Simulation summary

According to DFT-r2SCAN, Cu8Se3S3 in R-3m has a ρλ along the worst axis of 45.6 ×10⁻¹⁶ Ω m².